a single W adatom on Cu(100) with Sn in a quarter of its top layer; r²SCAN+rVV10 (remark: the added element's arrangement is assumed); nearest-neighbor Cu distance at the saddle point of the minimum-barrier hop 2.39 Å; height above the topmost atom of the clean surface at the saddle point of the lowest-barrier hop 1.50 Å; Bader partial charge at the lowest-barrier hop's transition state 0.21 e; unsigned Hirshfeld spin moment of the adatom in the transition state for the easiest hop 3.63 μB